Computed values

Within DD-r2SCANH, In2GaAl2N5 (R3m) (+1% uniaxial strain along [1-100]) is found to have a calculated band gap of 2.33 eV.